DFT results

Crystal; Space group; System; Theory; Remark; Result
ZnInGaO4 (zinc indium gallium oxide); R3m; interstitial fluorine; DD-RSH-CAM; -; "minimum F–In interatomic distance in charge state +1 2.12 Å; minimum F–O interatomic distance in charge state 0 2.06 Å; minimum F–Ga interatomic distance in charge state -1 1.93 Å"
H2O on α-cristobalite SiO2(101) with 4.9 Si-H/nm²; -; coverage 0.61 per nm², intact; r²SCAN+rVV10; -; "surface deformation energy 0.04 eV; adsorbate strain energy (distortion/interaction analysis) 0.00 eV; interaction energy of the deformed adsorbate and surface -0.32 eV; nonlocal dispersion component of E_ads -0.09 eV; change in zero-point energy upon adsorption 0.06 eV; highest-frequency harmonic mode of the adsorbate 3875 cm^-1"
amorphous phase of HfO2; -; reaction Hf-O + HBr → Hf-Br + H-O of one molecule with one Hf-O bond, at one 2.12 Å bond picked as typical, with the attacked Hf bonded to 6 O, and the leaving O to 4 Hf at angles of 89°, 102° and 137° to the bond; r²SCAN+rVV10; "this method missed its lab check on reaction energies; a learned potential made the glass; other bonds change too; the search is unsure in glasses with a metal; the molecule falls apart with no barrier"; net reaction energy E_rxn (reference: molecule in vacuum and empty glass matrix, negative values favorable) 2.53 eV
Ru; P63/mmc; free-standing 2.35 nm thick (0001) film, 11 atomic layers; r²SCAN; not checked against measurements; "energy ΔE above the bulk crystalline phase (T = 0 K) 0.204 eV/atom; excess energy per unit nominal surface area at 0 K 2.83 J m-2"